DFT results

YZn6Ga6 in Immm was studied in r²SCAN, where its B0 equals 77 GPa.